Task: estimate the r2SCAN result for an O atom (bonded to 3 In and 1 Ga at 1.98 to 2.29 Å) in a-InGaZnO (In:Ga:Zn = 4:1:1) (defect-free, quenched sample 4) (remark: such values missed their lab check; a learned potential made the glass).
Answer: quadrupole coupling C_Q of ¹⁷O -1.68 MHz and field-gradient asymmetry η 0.62